alpha-Al2O3 in R-3c, Cr on the Al site, charge +1, spin 1, about C1 symmetry, nucleus: Al with 6 O at 1.83 to 2.02 Å, 2.83 Å from the atom with the most spin | DD-PBE0 on HSE06 geometries (remark: the isotropic part lacks core polarization) | isotropic ²⁷Al HFCC: 2.99 MHz | axial part b of the aluminum-27 hyperfine interaction (A∥ = A_iso + 2b): 0.93 MHz
wurtzite AlN in P63mc, Li on the Al site next to Hf on the Al site, charge 0, spin 1/2, about C1 symmetry, nucleus: Al with 4 N at 1.87 to 1.89 Å, 1.89 Å from the atom with the most spin, the higher in isotropic coupling's size of 2 such | r²SCAN on HSE06 geometries (remark: the isotropic part lacks core polarization) | isotropic ²⁷Al HFCC: -28.8 MHz | axial part b of the aluminum-27 hyperfine interaction (A∥ = A_iso + 2b): 0.92 MHz
rutile GeO2 in P42/mnm, Al on the Ge site next to Al on the Ge site, charge -1, spin 1/2, about Cs symmetry, nucleus: Al with 6 O at 1.84 to 1.97 Å, part of the defect, 1.97 Å from the atom with the most spin | r²SCAN on HSE06 geometries (remark: the isotropic part lacks core polarization) | isotropic ²⁷Al HFCC: -13.8 MHz | axial part b of the aluminum-27 hyperfine interaction (A∥ = A_iso + 2b): 0.54 MHz